- Mg5CBi2 in Pnma: r2SCAN+rVV10 volume per atom 22.0 Å³ per atom
- TaVGe<sub>2</sub> in P2<sub>1</sub>, monoclinic: r2SCAN volume per atom 15.6 Å³ per atom
- MoO in P-1: r2SCAN volume per atom 12.0 Å³ per atom
- Y<sub>2</sub>Mg<sub>2</sub>O<sub>5</sub> in P-1, triclinic, no spin: r2SCAN+U volume per atom 12.5 Å³ per atom